crystal; symmetry; case; theory; remark; result; lab value
cubic BeZn3Te4; P-43m; ε_biax = -0.75% in the (111) plane; HSE06; -; calculated band gap 2.7 eV; -
tetragonal NaKSeO4; I-4; -; TASK; -; calculated minimum direct band gap 6.419 eV; -
rhombohedral Bi; R-3m; -1.5% uniaxial strain along [1-100]; PBEsol; -; "D(E) averaged from about 0.2 eV below to about 0.2 eV above EF 0.109 states/eV per atom; strain energy per atom 1.281 meV atom⁻¹; longitudinal stress in uniaxial tension (+) or compression (−) -0.748 GPa"; -
orthorhombic MgPt2Ni; Cmmm; strained +4.5% in shear between [010] and [100]; r2SCAN; -; min. optical phonon freq. at Γ (imag. as negative) 64.97 cm-1; -
tetragonal LuZr3; P4/mmm; -; PBEsol; -; cell volume per atom 23 Å^3/atom; -
FeSi2; Fmmm; -; LDA; -; "D(E) averaged from about 0.4 eV below to about 0.4 eV above EF 0.428 states/eV per atom; largest local magnetic moment (spin contribution) 1.117 Bohr magnetons"; -
cubic Cu3SbSe4; P-43m; -; PBEsol; -; calculated band gap 0.0 eV; Cu3SbSe4 (I-42m): band gap = 0.31 eV (298 K)
RbScIn2I6; R3; -; PBEsol; -; heat of formation -1.1 eV per atom; -
rhombohedral carbon dioxide (CO2); R-3m; pressurized to 3 GPa; HSE06+D3; -; calculated band gap 8.6 eV; -
cubic GaAl3As4; P-43m; ε_biax = -3% in the (001) plane; r2SCAN; -; "strain energy per atom 16.71 meV atom⁻¹; mean in-plane normal stress in the tension-positive convention -4.026 GPa"; -
tetragonal MgIrGa; I4mm; -; r2SCAN; doubtful; distance from Ga to its farthest first-shell neighbor 3.248 Å; -
rhombohedral MoWO3; R3c; -; HSE06; -; calculated band gap 0.0 eV; -
Pb2SeTe; P4/nmm; +2.4% biaxial strain in the (001) plane; SOGGA; -; mean in-plane normal stress in the tension-positive convention 2.957 GPa; -
tetragonal hafnium oxysulfide (HfOS); P4/nmm; -; PBEsol; -; cell volume per atom 13 Å^3/atom; -
trigonal Pd2AuIn3; P-3m1; -; LDA; -; D(E) averaged from about 0.2 eV below to about 0.2 eV above EF 0.251 states/eV per atom; -
trigonal TiWVC3; P3m1; ε_biax = +1% in the (10-10) plane; PBEsol; without LO-TO splitting; ω_max(Γ) 676 cm-1; -